Simulation summary

KTaO3 (space group #221), biaxially strained by +1.5% in the (110) plane by r2SCAN -> density ρ 6.837 g/cm3, ⟨d_NN⟩ 2.167 Å, minimum first-shell coordination distance d_min of Ta 2.003 Å, longest Ta–neighbour distance in the first coordination sphere 2.028 Å, ε_⊥ (normal to the (110) plane) -0.966 % [expt.: unstrained KTaO3 (cubic perovskite, Pm-3m): density 7.022 g/cm³ (calculated from crystal structure)]
Mg3Hf3NiPd5 (space group Cmm2) by SevenNet-l3i5 (machine-learned potential) -> volume 17.8 Å³/atom
Mg6TiO8 (space group Fm-3m) by HSE06+BSE -> binding energy of the first direct exciton 1.858 eV, lowest dipole-allowed exciton energy 3.873 eV, 589 nm refractive index with excitonic contributions included 1.900
K2NaSc3Se6 (space group #8) by vdW-DF3-opt2 (remark: doubtful) -> hole effective mass (harmonic mean over directions) 0.450 m0